Simulation summary

With r2SCAN on HSE06 geometries, we obtain for the N_O–Zr_Hf pair in m-hafnia (charge 0, spin 1/2, on the O site with 3 Hf at a mean 2.08 Å, about C1 symmetry, nucleus: O with 3 Hf at 2.14 to 2.26 Å and 1 Zr at 2.25 Å, 2.97 Å from the atom with the most spin) (remark: this charge is never the stable one; in a test radical the isotropic part was over 25% off the all-electron value) an isotropic ¹⁷O hyperfine coupling a of -5.51 MHz and an axial ¹⁷O hyperfine coupling b (A∥ = a + 2b) of -2.77 MHz. Calculations on the C_N–Ti_Al pair in w-aluminum nitride (charge -1, spin 1/2, about Cs symmetry, nucleus: Al with 1 C at 1.89 Å and 3 N at 1.90 to 1.91 Å, 3.14 Å from the atom with the most spin, mean of 2 alike) with PBEsol on HSE06 geometries yield a quadrupole coupling eQVzz/h of ²⁷Al of -6.99 MHz and a net spin on the atom (in its Voronoi cell) of 0.005 electrons. With PBE0-D3(BJ)//ωB97X-D3(BJ), we obtain for the gas-phase dissociation P(NEtMe)2(OH) → P(NEtMe)2 + OH (remark: not checked against measurements) a bond dissociation energy at 0 K of 3.99 eV. With HSE06 (partly with r2SCAN force constants) + T-matrix, we obtain for Si_O in corundum (aluminum oxide) (q = +4, off-site relaxation to a geometry resembling Si_i + neighboring vacancy) (remark: not checked against measurements; the defect's scattering is probably a little low; a charged defect's resonance can depend on the cell's size) a lowest resonant phonon-scattering frequency (sharp or broad, from the scattering phase shifts) of 3.8 THz. With PBEsol ΔSCF on r2SCAN+rVV10 geometries, we obtain for a surface W atom (bonded to O and 10 W, and to C of the adsorbate; 1.1 Å below the adsorbate-free surface's top heavy atom; one of 2 alike) beside the adsorbed product of the step AlMe3 → AlMe2* + Me* on O(2×1)/W(110) with threefold-hollow adsorption at θ_O = 0.5 (coverage = 0.88/nm2) (remark: its lab check passed, but had no case like this; the product may have lower forms) a core-level W 4f7/2 binding energy (from the Fermi level, calibrated to one measured line) of 31.55 eV and a core-level W 4f7/2 binding-energy shift (relative to the substrate's own line) of 0.16 eV. Calculations on an O atom (bonded to H and C) of intact adsorbed acetic acid on clean Si(111)(2×2), adatom–rest-atom model (coverage = 0.65/nm2) with r2SCAN+rVV10 (remark: the real surface's full reconstruction is left out; at best metastable, as a reacted form is lower; a bond of the surface opens) yield a bond length O-H of 0.97 Å, a bond length O-C of 1.41 Å and a height above the adsorbate-free surface's top heavy atom of 1.1 Å. With DD-r2SCAN, we obtain for Zn_Zr in m-zirconium dioxide (net spin moment: 0 μB for charge 0, 1 μB for charge -1) (remark: one charge is never the lowest (negative U); one vibration describes it poorly; the carrier changes its orbital on the way; the host also self-traps holes; from an extrapolated curve; such barriers missed their lab check, and real ones can be far lower) a classical capture barrier from the configuration-coordinate curves (hole capture at charge -1) of 0.27 eV and a Marcus capture barrier (hole capture at charge -1) of 0.26 eV. Calculations on SiH3(NMe2) adsorbed on α-cristobalite SiO2(101) with 4.9 Cl per nm² (undissociated, 0.61 molecules/nm²) with RPBE-D3//r2SCAN+rVV10 (remark: not checked against measurements) yield an adsorption energy (negative if bound) of -0.33 eV. With r2SCAN ΔSCF on r2SCAN+rVV10 geometries, we obtain for a surface Si atom (bonded to 3 Co and 3 Si, and to O of the adsorbate; 0.1 Å below the adsorbate-free surface's top heavy atom) beside intact adsorbed tBuOH on clean Si-Co-Si trilayer-terminated CoSi2(111) (coverage = 0.91/nm2) (remark: its lab check passed, but had no case like this) a core-level Si 2p3/2 binding energy (from the Fermi level, calibrated to one measured line) of 99.65 eV, a core-level Si 2p3/2 binding-energy shift (relative to the substrate's own line) of 0.27 eV, an initial-state part of the Si 2p3/2 shift (relative to the substrate's own line) of 0.34 eV and a final-state (screening) part of the Si 2p3/2 shift (relative to the substrate's own line) of -0.07 eV. Calculations on Mo_2/GaAs(110) (clean surface) (best structure found, including reacted configurations) with r2SCAN+rVV10 (remark: this method missed its lab check; an atom lies within the surface; it reacts with the surface, and a lower structure may well be missing) yield an energy per atom relative to the bulk metal of 2.22 eV. Calculations on an F atom (bonded to Ti of the surface) of reacted SiF4 (split into F3Si (on O and Ti) and F (on Ti)) on bare (101) surface of anatase TiO2 (coverage = 0.86/nm2) with r2SCAN+rVV10 (remark: other products may be lower) yield a bond length F-Ti (to the surface) of 1.78 Å and a height above the adsorbate-free surface's top heavy atom of 1.1 Å. With r2SCAN meta-GGA, we obtain for diffusion of the pair of substitutional Si and a vacancy on Al sites in bulk θ-CuAl2 (remark: this method missed its lab check) a migration barrier of 0.75 eV. With HSE06-D3(BJ)//r2SCAN+rVV10, we obtain for a neutral N atom on Si's site in Si(110)-Cl surface (surface supercell of 1.25 nm²) (remark: r2SCAN+rVV10 missed its lab check; includes a rearrangement of the surface; includes the strain of a crowded layer) a segregation energy from the sixth atomic layer to the third atomic layer (negative if favourable) of -0.09 eV and a segregation energy from the sixth atomic layer to the fourth atomic layer (negative if favourable) of 0.00 eV. Calculations on subsurface F_i in NiSi2(111) (Si termination) (F coverage 5.9 atoms/nm² (3 per cell), most weakly bound atom at its most stable subsurface site within 2.58 Å of the surface, the rest staying adsorbed) with BEEF-vdW on rescaled rev-vdW-DF2 geometries (remark: the same calculation in rev-vdW-DF2 missed its lab check on pure metals) yield an energy relative to F on the surface of 3.23 eV. Calculations on the polar Pca2₁ phase of ZrO2 with 6.25 cat.% Al and 6.25 cat.% Ta (epitaxial constraint: polar phase (001), biaxial strain 0%, orientation of lowest energy for this phase, 1 SQS, Zr28Al2Ta2O64) with r2SCAN+rVV10 yield a volume per cation site of 33.45 Å³ and a mean in-plane stress (positive if tensile) of 0.0 GPa. Calculations on a 5-atom Nb cluster on the bare (001) surface of tetragonal, β-Mo2N-type W2N (best structure from the search, no reaction with the substrate) with GGA-PBEsol (remark: the same calculation in r2SCAN+rVV10 missed its lab check; rests on an intact structure that is metastable against reacting with the surface; the surface is metastable, as it has a lower form) yield a binding energy per atom against isolated adatoms (positive if bound) of 0.72 eV, an energy to detach one atom as an isolated adatom of 0.82 eV, an energy per atom relative to the bulk metal of 0.57 eV and an energy to split into adsorbed clusters of 3 and 2 atoms of 1.71 eV. With transition-state theory with Eckart tunneling on ωB97M-V//ωB97X-D3(BJ), we obtain for the protolysis reaction SnCl4(g) + CH3CH(CH3)OH(g) → Sn(CH3CH(CH3)O)Cl3(g) + HCl(g) (remark: this method missed its lab check on rates) a log10 of the reaction probability per collision (100 °C, high-pressure limit) of -11.2, a log10 of the reaction probability per collision (200 °C, high-pressure limit) of -10.1, a log10 of the reaction probability per collision (300 °C, high-pressure limit) of -9.3 and a log10 of the reaction probability per collision (400 °C, high-pressure limit) of -8.8. With RPBE//rev-vdW-DF2, we obtain for the reaction Ni(CH2CHCH2)(Cp)* → Ni(cyclo[CCHCHCHCH])(CH2CHCH2)* + H* on Ni/Si-terminated NiSi(111) precovered with 5.2 Cl per nm² (A = 1.16 nm²) (remark: the layer rearranges into a higher form than its reference, and a lower one may exist; the search may have missed a lower arrangement of the layer; the reactant is unbound in this method, so this means little) an activation barrier from the adsorbed reactant of 1.71 eV. Calculations on Mg at the coincidence interface of Cu(111) with N-terminated wurtzite AlN(000-1) (one solute atom per 0.72 nm², matched at 13:9 surface cells, rotated by 13.9°, AlN strained by -2.2% and -2.2%) with r2SCAN meta-GGA (remark: not checked against measurements; an idealized interface, with no sites tried inside the AlN; the cell's two interfaces act on each other across the thin layer) yield a segregation energy from a substitutional site in bulk Cu (negative if bound) (most stable site) of -1.91 eV. Calculations on the band of the C-C stretch of CH3 bonded to C (mixed with the N-C stretch of CH2 bonded to C and N; the 3rd highest in wavenumber of 3 such; one mode per cell) at the reacting site after the step Hf(NEtMe)4 → Hf(NEtMe)3* + NEtMe* on pristine (0001) face of beta-Si3N4 (simulation cell of 1.5 nm²) with GGA-PBEsol (remark: not checked against measurements; the product may have lower forms) yield an infrared intensity (per cell, field normal to the surface) of 7.7 km/mol. With LAK on r2SCAN geometries, we obtain for an O atom (bonded to 2 In and 2 Zn at 1.92 to 2.40 Å) in amorphous In-Ga-Zn oxide (In:Ga:Zn = 5:1:6) (defect-free, quenched sample 7) (remark: such values missed their lab check; a learned potential made the glass) a quadrupole coupling C_Q of ¹⁷O of 4.42 MHz. With r2SCAN+rVV10//rev-vdW-DF2, we obtain for the splitting of adsorbed HCHO into adsorbed CH2 and one oxygen adatom on the nitrogen-terminated (10-11) plane of epsilon-phase TaN (remark: the same calculation in rev-vdW-DF2 missed its lab check) an activation barrier from the adsorbed reactant of 0.89 eV and an energy of the transition state relative to the gas-phase reactant of -2.66 eV. Calculations on an In atom (bonded to 5 O; 3.11 Å from the defect) at an O vacancy with one H 2.6 Å away (charge -1; as H on metal; the missing O was bonded to 3 In; the metals nearest to the vacant site are In at 1.7 Å, In at 1.8 Å, In at 2.3 Å, In at 3.1 Å and Ga at 3.4 Å) in amorphous multicomponent oxide with In, Ga and Zn cations in a mole ratio of 2:1:1 with r2SCAN meta-GGA (remark: not checked against measurements; a learned potential made the glass; it may ionize in a larger cell; metals trap two of the electrons, and in HSE06 such forms are almost never as stable as charge +1; without the cell's charged background, about 0.2 eV higher per unit of positive charge; with the core hole its sign may differ) yield an initial-state In 1s binding-energy shift (relative to its element's mean in the defect-free film) of -0.31 eV and an initial-state In 1s binding-energy shift (relative to the same atom without the defect) of 0.12 eV. With rev-vdW-DF2//r2SCAN+rVV10, we obtain for the etch step (*NH)(*O)Si(OH)2 + H2O(g) + H2O(g) → (*NH)Si(OH)3 + *OH + H2O(g) (H2O breaking the Si-O back bond, with a second H2O as the proton's relay; once the site has reacted with 1 H2O) on amorphous Si2N2O with 1.7 NH2, 3.4 OH and 3.4 NH per nm² (at the Si that starts bonded to O at 1.62, O at 1.63, O at 1.66 and N at 1.71 Å, whose 1.66 Å bond breaks, 1.18 nm² cell) (remark: not checked against measurements; one patch of a glass that a learned potential made; one site of one small amorphous model; the surface is metastable, as it has a lower form) a co-adsorption energy of both molecules before reaction (negative if bound) of -1.50 eV and a reaction energy (from the separated reactants to the separated products, at the best site found) of -0.22 eV. With HSE06 on r2SCAN geometries, we obtain for an O atom (bonded to 1 In, 1 Ga and 2 Zn; to 1 Ga and 2 Zn without the defect; 2.81 Å from the defect) at interstitial H (charge -1; as H on metal; nearest metals Zn at 1.6 Å, Ga at 2.9 Å, In at 3.0 Å, Zn at 3.0 Å and In at 3.5 Å) in amorphous multicomponent oxide with In, Ga and Zn cations in a mole ratio of 2:1:2 (remark: such values missed their lab check; a learned potential made the glass; usually not the lowest form at this charge) a quadrupole coupling C_Q of ¹⁷O of -2.58 MHz. With rev-vdW-DF2, we obtain for an ordered monolayer of the phosphonic acid C11H23O3P (R-PO(OH)2 → RPO3H* + ½ H2, R = undec-10-enyl) on clean RuAl(110) (3.19 molecules/nm², 2 per cell) (remark: not checked against measurements; r2SCAN+rVV10's magnetism here may be an artefact) a reaction energy per molecule (from the uncoated surface and the gas, negative if favourable) of -2.79 eV, a reaction energy per area (from the uncoated surface and the gas, negative if favourable) of -8.9 eV/nm² and a work function of the uncoated surface of 4.97 eV. With HISS, we obtain for a vacancy of Ge next to interstitial O in zinc-blende SiGe (space group F-43m) (an ordered alloy, net spin 1 μB at charge -1 and 0 μB at charge -2) (remark: the same atoms are lower as another defect; such barriers missed their lab check, and real ones can be far lower) a classical capture barrier from the configuration-coordinate curves (electron capture at charge -1) of 0.03 eV, a Marcus capture barrier (electron capture at charge -1) of 0.02 eV and a Marcus capture barrier (hole capture at charge -2) of 1.17 eV. With rev-vdW-DF2, we obtain for Ni(CH2CHCH2)Cp adsorbed on Al/Ni-terminated NiAl(110) precovered with 2.1 CH3CH(CH2)CH3 per nm² (0.94 nm² cell) (remark: this method missed its lab check on clean surfaces) a formation energy (against Ni(CH2CHCH2)Cp(g)) of -0.71 eV and a change in adsorption energy from the clean surface (positive if weaker) of -0.11 eV. Calculations on the reaction Ni(tmeda)(C2H5)Cl* → Ni(tmeda)(C2H4)Cl* + H* on Ni(111) (tmeda: tetramethylethylenediamine) with r2SCAN+rVV10//rev-vdW-DF2 (remark: this method puts whole depositions too far uphill) yield a reaction energy (each species adsorbed separately) of -0.53 eV. Calculations on the aqueous cleavage of the Ge-Ge bond of GeH2-Ge on an edge of a ten-atom cage cut from germanium and capped with H, as on a (100) face (a cluster model of germanium) by HF (microsolvated by 3 additional H2O, c(etchant) = 1 mol/L, direct path without an adduct) with PBE0-D3(BJ)/SMD//B3LYP-D4 (remark: this method missed its lab check) yield a Gibbs energy of the reactant complex relative to the separated reactants (25 °C) of 22.0 kJ/mol, a Gibbs energy of the transition state relative to the separated reactants (Ge-F forms, Ge-Ge breaks and 4 H transfers, 25 °C) of 167.3 kJ/mol and a Gibbs energy of the product complex relative to the separated reactants (25 °C) of 55.4 kJ/mol. Calculations on complex of one oxygen vacancy and 2 hydrogen atoms near the a-HfO2/a-InGaZnO4 interface (6.3 angstroms inside the InGaZnO4 (amorphous) from interface 1) with r2SCAN meta-GGA (remark: one site in one model; a nearby site is lower; a lower state of another sort isn't counted; a lower structure may be missing; the passivant doesn't stay bonded at the defect; includes a wider rearrangement of the stack; its depth differs with its charge; not checked against measurements) yield a binding energy (positive if bound) relative to 2 free H atoms (charge +2 before and after) of 5.68 eV. Calculations on the aqueous cleavage of the Ge-F bond of Ge(OH)3-F by F⁻ (3 further explicit waters, etchant at 1 mol/L, associative path) with r2SCAN-D4/SMD//B3LYP-D4 (remark: this method missed its lab check) yield a Gibbs energy barrier at 25 °C (largest rise from the reactants or any minimum reached first) of 31.0 kJ/mol and a log10 of the Eyring rate per bond in s⁻¹ (25 °C, 1 mol/L of etchant) of 7.4.